With harmonic transition-state theory on r2SCAN+rVV10//rev-vdW-DF2, we obtain for the reaction Ru(dmbd)(CO)3* → Ru(CH3C(CH)C(CH2)CH3)(CO)3* + H* on Ru(10-15) (dmbd: 2,3-dimethylbutadiene) (remark: the same calculation in rev-vdW-DF2 missed its lab check on barriers; it probably has a faster way to split) a log10 of the forward rate constant in s⁻¹ (200 °C) of 1.4, a log10 of the forward rate constant in s⁻¹ (300 °C) of 3.5, a log10 of the forward rate constant in s⁻¹ (400 °C) of 5.1, a log10 of the backward rate constant in s⁻¹ (300 °C, per site at unit coverages) of -13.9 and a log10 of the reaction probability per collision from the gas (300 °C) of 0.0.
Calculations on the reaction SiClCH3* → CH3* + SiCl* on Si-terminated tetragonal MoSi2(112) with harmonic transition-state theory on rev-vdW-DF2 (remark: this method missed its lab check on barriers) yield a log10 of the forward rate constant in s⁻¹ (200 °C) of -0.4, a log10 of the forward rate constant in s⁻¹ (300 °C) of 1.9 and a log10 of the forward rate constant in s⁻¹ (400 °C) of 3.5.
Calculations on the reaction MoCp(NH)* → Mo(Cp)* + NH* on Mo/N-terminated β-Mo2N(001) with harmonic transition-state theory on r2SCAN+rVV10//rev-vdW-DF2 (remark: the same calculation in rev-vdW-DF2 missed its lab check on barriers) yield a log10 of the forward rate constant in s⁻¹ (200 °C) of 1.4, a log10 of the forward rate constant in s⁻¹ (300 °C) of 3.5, a log10 of the forward rate constant in s⁻¹ (400 °C) of 5.0 and a log10 of the backward rate constant in s⁻¹ (300 °C, per site at unit coverages) of 8.5.
Calculations on the reaction Al(C2H5)(acac)* → Al(acac)* + C2H5* on Al/Sc-terminated Al3Sc(111) (acac: acetylacetonate) with harmonic transition-state theory on r2SCAN+rVV10//rev-vdW-DF2 (remark: the same calculation in rev-vdW-DF2 missed its lab check on barriers) yield a log10 of the forward rate constant in s⁻¹ (200 °C) of 2.8, a log10 of the forward rate constant in s⁻¹ (300 °C) of 4.6, a log10 of the forward rate constant in s⁻¹ (400 °C) of 5.9 and a log10 of the backward rate constant in s⁻¹ (300 °C, per site at unit coverages) of 7.1.
With harmonic transition-state theory on RPBE//rev-vdW-DF2, we obtain for the reaction TiI4* + SiI3* → TiI3* + SiI4* on Si-terminated C49-TiSi2(021) (axes a < c < b) (remark: the surface itself rearranges; an adsorbate has partly split; close to its periodic image, so may depend on the cell's size; further bonds break past the saddle) a log10 of the forward rate constant in s⁻¹ (200 °C, per site at unit coverages) of 5.3, a log10 of the forward rate constant in s⁻¹ (300 °C, per site at unit coverages) of 6.7 and a log10 of the forward rate constant in s⁻¹ (400 °C, per site at unit coverages) of 7.6.
With harmonic transition-state theory on r2SCAN+rVV10//rev-vdW-DF2, we obtain for SiHCl* dissociation to SiCl* + H* at the (110) surface of molybdenum (remark: the same calculation in rev-vdW-DF2 missed its lab check on barriers) a log10 of the forward rate constant in s⁻¹ (200 °C) of 11.6, a log10 of the forward rate constant in s⁻¹ (300 °C) of 11.8, a log10 of the forward rate constant in s⁻¹ (400 °C) of 12.0 and a log10 of the backward rate constant in s⁻¹ (300 °C, per site at unit coverages) of 7.6.
With harmonic transition-state theory on RPBE//rev-vdW-DF2, we obtain for C2H2(a) → 2 CH(a) over the Ni/Si-terminated NiSi(111) facet a log10 of the forward rate constant in s⁻¹ (200 °C) of -5.0, a log10 of the forward rate constant in s⁻¹ (300 °C) of -1.9, a log10 of the forward rate constant in s⁻¹ (400 °C) of 0.4, a log10 of the backward rate constant in s⁻¹ (300 °C, per site at unit coverages) of 0.0 and a log10 of the reaction probability per collision from the gas (300 °C) of -0.4.
Calculations on the reaction NH3* → NH2* + H* on Rh(111) precovered with 1.3 acac per nm² (1.57 nm² cell, acac: acetylacetonate) with harmonic transition-state theory on rev-vdW-DF2 (remark: this method missed its lab check on clean surfaces' barriers) yield a log10 of the forward rate constant in s⁻¹ (200 °C) of 0.4, a log10 of the forward rate constant in s⁻¹ (300 °C) of 2.7, a log10 of the forward rate constant in s⁻¹ (400 °C) of 4.2 and a log10 of the backward rate constant in s⁻¹ (300 °C, per site at unit coverages) of 4.2.
With harmonic transition-state theory on optB88-vdW//rev-vdW-DF2, we obtain for SiHF* ⟶ SiF* + H* at the Si-terminated (011) facet of RhSi (MnP structure type, lattice constants b < a < c) (remark: the same calculation in rev-vdW-DF2 missed its lab check on barriers) a log10 of the forward rate constant in s⁻¹ (200 °C) of 8.1, a log10 of the forward rate constant in s⁻¹ (300 °C) of 8.8, a log10 of the forward rate constant in s⁻¹ (400 °C) of 9.4 and a log10 of the backward rate constant in s⁻¹ (300 °C, per site at unit coverages) of 9.4.
With harmonic transition-state theory on RPBE//rev-vdW-DF2, we obtain for the surface reaction of acac ligands with adsorbed NH3 to adsorbed Hacac and NH2 on Ir(111) (Hacac: acetylacetone (enol), acac: acetylacetonate) a log10 of the forward rate constant in s⁻¹ (200 °C, per site at unit coverages) of -1.7, a log10 of the forward rate constant in s⁻¹ (300 °C, per site at unit coverages) of 0.6, a log10 of the forward rate constant in s⁻¹ (400 °C, per site at unit coverages) of 2.2 and a log10 of the backward rate constant in s⁻¹ (300 °C, per site at unit coverages) of 6.7.
Calculations on *Ta(CH3)3Cl2 → *Ta(CH2)(CH3)2Cl2 + *H on TaSi2(10-12) (Si-terminated) with harmonic transition-state theory on optB88-vdW//rev-vdW-DF2 (remark: the same calculation in rev-vdW-DF2 missed its lab check on barriers; the barrier may be too low, as DFT didn't follow the whole path) yield a log10 of the forward rate constant in s⁻¹ (200 °C) of 8.8, a log10 of the forward rate constant in s⁻¹ (300 °C) of 9.5, a log10 of the forward rate constant in s⁻¹ (400 °C) of 10.1, a log10 of the backward rate constant in s⁻¹ (300 °C, per site at unit coverages) of 3.5 and a log10 of the reaction probability per collision from the gas (300 °C) of -3.2.
Calculations on *Al(N(CH3)2)2F → *Al(N(CH3)2)2 + *F on γ-TiAl(110) (Al-terminated) with harmonic transition-state theory on r2SCAN+rVV10//rev-vdW-DF2 (remark: the same calculation in rev-vdW-DF2 missed its lab check on barriers; the slab's lower magnetic state isn't used) yield a log10 of the forward rate constant in s⁻¹ (200 °C) of 5.0, a log10 of the forward rate constant in s⁻¹ (300 °C) of 6.5, a log10 of the forward rate constant in s⁻¹ (400 °C) of 7.5, a log10 of the backward rate constant in s⁻¹ (300 °C, per site at unit coverages) of 10.9 and a log10 of the reaction probability per collision from the gas (300 °C) of 0.0.